Calculated properties

Q: What does PBE give for a sheet of H3OCl?
A: The E$_{vac}$ − E$_{CBM}$ is 2.06 eV.